Formula  Symmetry  Case  Theory  Result  experimental value
diarsenic trioxide (As$_2$O$_3$)  No. 159  at 2.5 GPa  DFT (r2SCAN)  frequency of the lowest Γ-point optical mode (negative values denote imaginary frequencies) 64.47 cm^-1; average electronic part of the relative permittivity 4.463; zero-frequency electronic refractive index (directional average) 2.112; double refraction (n$_e$ − n$_o$) 0.260  As2O3 (claudetite, P21/c) at ambient pressure: size of the birefringence = 0.14 (greatest minus least index); As2O3 (cubic (arsenolite), Fd-3m) at ambient pressure: refractive index = 1.755 (single crystal, at 589 nm)
MgLaCu2Al  I-4m2  -  DFT-PBEsol  frequency of the lowest Γ-point optical mode (negative values denote imaginary frequencies) 103.2 cm^-1  -
BaLaPd2  P4/mmm  -  DFT-PBEsol  frequency of the lowest Γ-point optical mode (negative values denote imaginary frequencies) 43.62 cm^-1; basal-plane resistivity due to electron-phonon scattering at 300 K 25.39 μΩ cm; phonon resistivity ρ$_{ph}$ parallel to c at T = 300 K 41.67 μΩ cm; electron-phonon coupling parameter 0.431; electron mean free path λ (300 K) 6.254 nm  -
AgGa2S3I  Cm  -  MACE-MPA-0+D3(BJ) (machine-learned potential)  frequency of the lowest Γ-point optical mode (negative values denote imaginary frequencies) 29.92 cm^-1  -